First-principles data

Formula & Space group & Case & Functional & Remark & Result \\
\hline
TiP2S6 & R3 & - & PET-MAD-S 1.6+D3(BJ) (machine-learned potential) & - & isotropic shear modulus μ (Hill approximation) 15.63 GPa; VRH Young's modulus 38.28 GPa; elastic constant C$_{11}$ 74.35 GPa; elastic constant C$_{12}$ 18.95 GPa; elastic constant C$_{13}$ 2.60 GPa; elastic constant C$_{33}$ 33.41 GPa \\
Al5P3AsSb & R3m & (11-20) surface, 8.0 Å film & PBEsol & - & calculated band-gap energy 0.8 eV \\
MoSi$_{7}$C$_{8}$ & I$\bar{4}$m2, no. 119 & Ga on the Si site (site 2 of 2), 1 out of 14 & PBEsol+DMFT & - & long-time d-shell moment in the paramagnet (maximum over sites) 1.011 μ_B; largest unscreened (instantaneous) d-shell local moment 1.950 μ_B \\
ordered Cd$_{0.2}$Hg$_{0.8}$Te & Cm, no. 8 & Ga on the Hg site (site 2 of 2), 1 out of 12 & r2SCAN & doubtful & substitution energy E$_{sub}$ 0.1 eV \\